DFT results

Calculations on ABC-type thermal ALD of Mo on Mo(110) (A = Mo(CH₂CHCHCH₂)₃, B = O₃, C = H₂) (doses: 10 Pa for 2 s then 100 Pa for 10 s then 100 Pa for 10 s, with 5 s purges) with a mean-field microkinetic model on optB88-vdW//rev-vdW-DF2 (worse than guessing on published processes) (remark: this model missed its lab check; depends on steps whose barriers are unknown; the precursor already loosens a ligand as it lands; the model has no sink for the precursor's carbon, so any that stays limits growth; saturation is unsure, as dense layers rebuild the surface; no growth of Mo, with solid MoO2 favoured; that may be false, as this functional puts deposition too far uphill) yield a net Mo GPC at 100 °C of 0.00 atoms/nm², a net Mo GPC at 200 °C of 0.00 atoms/nm² and a net Mo GPC at 300 °C of 0.00 atoms/nm².